{"compound": "hydrogen-covered silicon (001)-2×1 surface with its in-plane lattice parameter changed by −1.5%", "system": "reaction Ge2H6(g) + H* → GeH3* + GeH4(g) (exchange with a surface group; the molecule's Ge atom gives one of its own H atoms to the leaving group, and takes the surface's) at a surface Si atom, 2.29 nm² simulation cell", "method": "transition-state theory on r2SCAN+rVV10", "remark": "not checked against measurements", "log10 of the rate constant in s⁻¹ from the adsorbed state at 800 °C": 5.4}
{"compound": "otherwise H-saturated Si(110)", "system": "reaction SiH3* → SiH* + H2(g) (elimination from an adsorbed fragment; the group's H leaves with one of its own H atoms) at two bonded surface atoms (Ge-SiH3 and Ge-H), 1.25 nm² simulation cell", "method": "transition-state theory on ωB97M-V//r2SCAN+rVV10", "remark": "not checked against measurements", "lg(k/s⁻¹) at 400 °C": -2.8, "lg(k/s⁻¹) at 600 °C": 0.9, "lg(k/s⁻¹) at 800 °C": 3.3, "lg(k/s⁻¹) at 1000 °C": 4.9}
{"compound": "α-cristobalite SiO2(101) with 4.9 single Si-OH groups per nm²", "system": "reaction O-H* + Ir(MeCp)(chd) → O-Ir(chd)* + MeCpH (first ligand exchange; chd = 1,3-cyclohexadiene), 1.63 nm² simulation cell", "method": "transition-state theory on r2SCAN+rVV10", "remark": "this method missed its lab check on barriers; the products lie above the transition state", "log10 of the rate constant in s⁻¹ from the adsorbed state at 100 °C": -7.9, "log10 of the rate constant in s⁻¹ from the adsorbed state at 200 °C": -3.7, "log10 of the rate constant in s⁻¹ from the adsorbed state at 300 °C": -0.9, "log10 of the rate constant in s⁻¹ from the adsorbed state at 400 °C": 1.1}